| crystal | symmetry | case | measured | theory | remark | result |
|---|---|---|---|---|---|---|
| tetragonal HfTa5Mo4 | P4/mmm, no. 123 | (110) slab, thickness t = 4.5 Å | - | DFT-HSE06 | - | workfunction 4.49 eV |
| monoclinic NbPtAg4 | P2/m, no. 10 | - | - | PET-MAD-S 1.6 (machine-learned potential) | - | bulk modulus K 129 GPa |
| hexagonal MoTe2 (molybdenum ditelluride) | P63mc, no. 186 | free-standing 2D crystal, 1 monolayer | - | r²SCAN+rVV10 | - | energy of cleavage 0.34 J m-2 |
| monoclinic ordered TiBr2I0.5Cl0.5 | Pm, no. 6 | - | - | r²SCAN+D3(BJ) | - | mass density 4.112 g/cm^3; mean nearest-neighbor separation 2.523 Å; lattice parameter along the a axis 6.571 Å; length of lattice vector b 5.988 Å; cell parameter along the c axis 6.699 Å; conventional unit-cell parameter β 117.7 ° |
| monoclinic tungstic oxide | P21/c, no. 14 | Mg_W (site 1 of 2), 1 of 8 replaced | undoped WO3 (P21/c): band gap 2.7 eV (indirect) | vdW-DF2 | doubtful: the moment doesn't fit the electron count, so bands are partly filled on this k-mesh | computed largest E_g near the Fermi energy 0.875 eV; computed energy gap between occupied and unoccupied states 0.000 eV |
| In4AsSb3 | I-42m | neutral In-on-Sb antisite (site 2 of 2), 32-atom cell, from the pure elements | - | SG4 | doubtful: the k-mesh, or the interpolation on it, may be too coarse | defect formation energy 0.99 eV |
| monoclinic ordered PbSnTe0.5Se1.5 | Cm, no. 8 | - | - | PBE0 | - | computed E_g 1.65 eV |
| EuRu2As2 | - | (101) film, about 8 Å thick, with P for the outermost As | - | DFT-PBEsol | - | magnetization M 1.37 Bohr magnetons per atom |
| PtBiSb | P213 | (001) surface, 13.2 Å film | - | DFT (LDA) | doubtful: it includes the strain energy of another functional's geometry | specific surface energy 0.94 J m-2 |
| rutile vanadium dioxide | - | La_V, 1 of 8 replaced | - | DFT-HSE06 | doubtful: it includes the strain energy of another functional's geometry | energy of substitution -1.97 eV |
| NaSnBr3 | Cmc21 | sheet, 1 layer | - | TASK | - | electron affinity (EA) 3.00 eV |
| Nb2Cu3Al | P63/mmc | neutral Cu-on-Al antisite, 36-atom cell | - | r²SCAN+D3(BJ)-ATM | - | electronic density of states near the Fermi level (within about 0.4 eV) 0.789 states/eV per atom; electron spin polarization in an energy window around E_F -36.87 %; M_tot per cell 10.85 Bohr magnetons; largest local magnetic moment (spin contribution) 0.752 Bohr magnetons |
| tetragonal ordered Cs0.25K0.75VN2 | P-4m2, no. 115 | - | - | WC | doubtful | hole effective mass (harmonic mean over directions) 0.253 m₀ |
| orthorhombic GaAsO4 (gallium orthoarsenate) | C2221, no. 20 | - | - | DFT-HSE06 | - | computed minimum direct band gap 5.499 eV |
| tetragonal Ta5W | P4/mmm, no. 123 | (101) slab, thickness t = 12.4 Å | - | vdW-DF3-opt1 | doubtful: it includes the strain energy of another functional's geometry | specific surface energy 3.10 J m-2 |
| tetragonal ScPdIn5 | P4/mmm, no. 123 | neutral V_Sc, 28-atom supercell, referenced to the pure elements | - | SevenNet-0 (machine-learned potential) | - | defect formation energy 1.15 eV |